DFT results

At the r2SCAN ΔSCF on r2SCAN+rVV10 geometries level, a C atom (in a molecule with no bond to the surface; bonded to 3 H and C; one of 6 alike) of intact adsorbed 2,2,6,6-tetramethyl-3,5-heptanedione (enol) on α-cristobalite SiO2(101) with 4.9 single silanols per nm² (coverage 0.61 per nm²) (remark: not checked against measurements) shows a core-level C 1s binding-energy shift (relative to C bonded to 3 H and C in gaseous Hthd, a mean over 6 such atoms) of -0.09 eV, an initial-state part of the C 1s shift (relative to C bonded to 3 H and C in gaseous Hthd, a mean over 6 such atoms) of 0.63 eV and a final-state (screening) part of the C 1s shift (relative to C bonded to 3 H and C in gaseous Hthd, a mean over 6 such atoms) of -0.72 eV.